3C-SiC, interstitial B atom, charge state +3, free-carrier scattering neglected, defect concentration 1 × 10²⁰ cm⁻³ / r²SCAN + T-matrix and Boltzmann transport (remark: this method missed its lab check on dopants that give free carriers; the defect's scattering is probably a little low) / mean defect-induced phonon scattering rate at 2 THz 0.027 ns⁻¹ / mean defect-induced phonon scattering rate at 3 THz 0.16 ns⁻¹ / mean defect-induced phonon scattering rate at 4 THz 0.62 ns⁻¹ / mean defect-induced phonon scattering rate at 6 THz 5.2 ns⁻¹ / mean defect-induced phonon scattering rate at 8 THz 55 ns⁻¹ / mean defect-induced phonon scattering rate at 12 THz 170 ns⁻¹